formula & symmetry & system & functional & remark & result \\
\hline
oxygen vacancy in 1:3:2 amorphous In-Ga-Zn oxide (In:Ga:Zn cation ratio) & - & structure 7, 168 atoms per cell, E$_F$ = E$_C$, μ = ½E(O$_2$) & DD-PBE0 & a learned potential made the glass; not checked against measurements & lowest formation energy plus long-range migration barrier (charge +2) 5.74 eV \\
monoclinic (P21/c) ZrO2 with N on 3.12% of the anion sites and F on 3.12% of the anion sites & - & unstrained Zr$_{32}$O$_{60}$N$_2$F$_2$ supercell & r2SCAN+rVV10 & - & mean Bader charge of Zr 2.67 e; mean Bader charge of O -1.34 e; mean Bader charge of N -1.69 e; mean Bader charge of F -0.81 e \\
an isolated pair of neutral He and Ba atoms & - & lowest electronic state found, relative to the separate atoms & scalar-relativistic MP2 & not checked against measurements & interaction energy (0.8 Å apart) 70.62 eV; interaction energy (0.9 Å apart) 47.35 eV; interaction energy (1 Å apart) 32.83 eV; interaction energy (1.1 Å apart) 23.35 eV; interaction energy (1.2 Å apart) 16.86 eV; interaction energy (1.3 Å apart) 12.23 eV \\
Pt (platinum) & Fm$\bar{3}$m & free-standing (100) nanofilm (thickness 2.94 nm), 15 ML thick & GGA-PBEsol & - & relaxed interlayer spacing (layers 1 and 2 from the top) 1.904 Å; relaxed interlayer spacing (layers 2 and 3 from the top) 1.945 Å; relaxed interlayer spacing (layers 3 and 4 from the top) 1.957 Å \\
gaseous Nb(SH)3⁻ & - & rearranged, anion of: tris(sulfanyl)niobium & ωB97M-V//ωB97X-D3(BJ) & - & ground-state spin multiplicity 2 \\
first intermediate in the aqueous oxidation of the Ge-Si bond of Ge(SiH3)F2-SiH3 (a cluster model of SiGe) by HO2⁻ & - & 3 further explicit waters, etchant at 1 mol/L, multistep oxidation; at this point: adduct & ωB97M-V/SMD//B3LYP-D4 & - & Ge-Si Wiberg bond order (bond to the leaving group) 0.94; intrinsic atomic orbital charge on the central Ge 0.90 e; intrinsic atomic orbital charge on the leaving Si 0.44 e; Ge-O Wiberg bond order (new bond) 0.66 \\
the gas-phase abstraction RuCl4 + H → RuCl3 + HCl & - & - & transition-state theory with Eckart tunneling on PW6B95-D3(BJ)//ωB97X-D3(BJ) & not checked against measurements; in ωB97M-V at 300 °C it's limited by collisions, so only an upper bound; a ground state's spin is unsure; needs a change of spin, so may be far slower; a far lower saddle may exist; overstated, as the saddle lies below the reactants & log10 of the rate constant in cm³ molecule⁻¹ s⁻¹ (100 °C, quartet path, high-pressure limit) -8.7; log10 of the rate constant in cm³ molecule⁻¹ s⁻¹ (200 °C, quartet path, high-pressure limit) -8.6; log10 of the rate constant in cm³ molecule⁻¹ s⁻¹ (300 °C, quartet path, high-pressure limit) -8.6; log10 of the rate constant in cm³ molecule⁻¹ s⁻¹ (400 °C, quartet path, high-pressure limit) -8.5 \\
SiN(CH$_3$)$_2$ on CsCl-structured RuSi(110), mixed Ru/Si termination & - & - & RPBE//rev-vdW-DF2 & the same calculation in rev-vdW-DF2 missed its lab check & formation energy (against CH4(g), NH3(g), SiH4(g) and H2(g)) 1.40 eV \\
second intermediate in the aqueous cleavage of the Al-O bond of Al(OH)2(H2O)-OSi(OH)3 (a cluster model of a silicate of Al) by NH3 & - & 3 further explicit waters, etchant at 1 mol/L, a path on which the metal first binds the new group; at this point: with the bond whole and a new group other than water on the metal & B3LYP-D4/C-PCM & - & Al-O distance (bond to the leaving group) 2.049 Å; Al-N distance (new bond) 2.046 Å; angle between the new bond and the bond to the leaving group 178 degrees \\
P at the (11-24)[1-100] symmetric tilt grain boundary in hcp Ru & - & one solute atom per 0.65 nm² & RPBE & the same calculation in r2SCAN missed its lab check & segregation energy from a substitutional site in bulk Ru (negative if bound) (most stable site) -2.13 eV \\
bare Si0.5Ge0.5(100), with buckled dimers (p(2×2)) versus amorphous SiO2 with 4.1 OH per nm² & - & initial uptake of GeH4 with no inhibitor, gas-phase precursor at a pressure of 10 Pa & transition-state theory on r2SCAN+rVV10 (no better than guessing on published processes) & this method missed its lab check on sticking probabilities; first steps on ideal surfaces, not a film's selectivity; one patch of a glass that a learned potential made; the reference surface relaxed to a lower form; the slab has a lower form; this approach missed its lab check on selectivity; uptake on bare SiGe may be too low & log10 of the uptake rate on bare SiGe over that on SiO2 (400 °C) 11.1 \\
a free-standing (011) film of 5 cation layers cut from monoclinic (P21/c) ZrO2 & - & bare & r2SCAN+rVV10 & not checked against measurements & mean cation Bader charge in cation layer 1 (counted from the face with the higher vacuum level) 2.58 e; mean cation Bader charge in cation layer 2 (counted from the face with the higher vacuum level) 2.66 e; mean cation Bader charge in cation layer 3 (counted from the face with the higher vacuum level) 2.67 e; mean cation Bader charge in cation layer 4 (counted from the face with the higher vacuum level) 2.66 e; mean cation Bader charge in cation layer 5 (counted from the face with the higher vacuum level) 2.60 e \\
CuAl$_2$ (copper dialuminide) & I4/mcm & Rh$_\text{Al}$ center, chemical potentials bounded by the elemental phases or spontaneous vacancy formation, competing compounds not considered & RPBE on r2SCAN geometries & not checked against measurements & solution energy (Cu-rich, Rh from bulk Rh) -0.75 eV; solution energy (Al-rich, Rh from bulk Rh) -0.52 eV \\
the gas-phase ion-pair formation e⁻ + Ir(thd)(CO) → Ir(CO)⁻ + thd⁺ (rearranged) + e⁻ & - & thd: 2,2,6,6-tetramethyl-3,5-heptanedionato & ωB97M-V//ωB97X-D3(BJ) & not checked against measurements & thermochemical threshold energy at 0 K 8.78 eV \\
gas-phase ion-pair formation e⁻ + InMe2(NH3) → InMe2⁻ + NH3⁺ + e⁻ & - & - & PBE0-D3(BJ)//ωB97X-D3(BJ) & not checked against measurements & thermochemical threshold energy at 0 K 9.35 eV \\
elementary step *HCl → *Cl + *H on the Si-terminated (111) surface of CoSi$_2$ & - & - & optB88-vdW//rev-vdW-DF2 & the same calculation in rev-vdW-DF2 missed its lab check & activation barrier from the adsorbed reactant 0.27 eV; energy of the transition state relative to the gas-phase reactant 0.02 eV \\
Ni$_2$Si (dinickel silicide) & Pnma & Ni-rich by 0.2 at.% & RPBE + transition-state theory with r2SCAN vibrations & the same calculation in r2SCAN missed its lab check on diffusion in compounds; a lower path may exist & Arrhenius activation energy at 300 °C of the net-transport (not tracer) diffusivity of Ni (along a) 2.25 eV; log10 of the net-transport (not tracer) diffusivity of Ni in cm²/s at 100 °C (along a) -31.5; log10 of the net-transport (not tracer) diffusivity of Ni in cm²/s at 300 °C (along a) -20.9; log10 of the net-transport (not tracer) diffusivity of Ni in cm²/s at 400 °C (along a) -17.9 \\
gas-phase dissociative ionization e⁻ + AlMe2(OAc) → AlMe(OAc) + CH3⁺ + 2 e⁻ & - & - & ωB97M-V//ωB97X-D3(BJ) & not checked against measurements & thermochemical threshold energy at 0 K 13.56 eV \\
the gas-phase dissociation AlCl(SH) → AlCl + SH & - & - & CCSD(T)//ωB97X-D3(BJ) & not checked against measurements & bond dissociation energy at 0 K 1.98 eV \\
an isolated pair of neutral Re and Hg atoms & - & lowest electronic state found, classical scattering by the repulsive part of the potential, by centre-of-mass energy & scalar-relativistic r2SCAN & not checked against measurements & momentum-transfer cross section (at 100 eV) 5.79 Å²; momentum-transfer cross section (at 300 eV) 3.80 Å²; momentum-transfer cross section (at 1000 eV) 2.27 Å²; momentum-transfer cross section (at 3000 eV) 1.33 Å² \\
amorphous Si3N4 with 4.3 NH2 and 4.3 NH per nm² & - & C atom (in C7H6O; bonded to 3 C) of reacted benzaldehyde (inserted into a surface Si-N bond), coverage 0.86 per nm² & r2SCAN ΔSCF on r2SCAN+rVV10 geometries & its lab check passed, but had no case like this; one small patch, and a learned potential made the glass; the surface is metastable, as it has a lower form; other products may be lower & core-level C 1s binding energy (from the vacuum level of the adsorbate-free surface, calibrated to one measured line) 289.55 eV \\
β-silicon carbide & - & V$_\text{Si}$-O$_\text{C}$ complex, 3C polytype, charge +1, spin 3/2, about C3v symmetry, nucleus: C with 4 Si at 1.88 to 1.89 Å, 2.91 Å from the atom with the most spin, mean of 3 alike & r2SCAN on HSE06 geometries & a state with opposed spins is lower; not HSE06's ground state; in a test radical the isotropic part was over 25% off the all-electron value & isotropic ¹³C hyperfine coupling a 6.92 MHz; axial ¹³C hyperfine coupling b (A∥ = a + 2b) 1.79 MHz \\
hexagonal SiC (4H, P6₃mc) with 1.3×10²¹ Al atoms/cm³ occupying 2.78% of the C positions & - & neutral impurity under periodic boundary conditions, cubic-like (k) site surrounded by 4 Si, site-symmetry group 3m, cell held at the undoped r2SCAN lattice, without spin-orbit coupling & r²SCAN & not checked against measurements; another form is close in energy, and other methods may prefer it & calculated mean energy of the second-lowest minority-spin impurity band in the gap (above the valence band edge) 1.34 eV; calculated bottom of the second-lowest minority-spin impurity band in the gap (above the valence band edge) 1.03 eV; calculated top of the second-lowest minority-spin impurity band in the gap (above the valence band edge) 1.96 eV; filling of the second-lowest minority-spin impurity band in the gap 81 %; share on Al of the second-lowest minority-spin impurity band in the gap 21 %; share on Al's neighbors of the second-lowest minority-spin impurity band in the gap 31 % \\
gas-phase reaction BMe2(tBu) → BMe2 + tBu & - & - & ωB97M-V//PBE0-D3(BJ) & not checked against measurements & bond dissociation enthalpy at 298 K 394.8 kJ/mol; Gibbs energy of reaction at 298 K and 1 bar 336 kJ/mol; Gibbs energy of reaction at 500 K and 1 bar 295 kJ/mol; Gibbs energy of reaction at 700 K and 1 bar 255 kJ/mol \\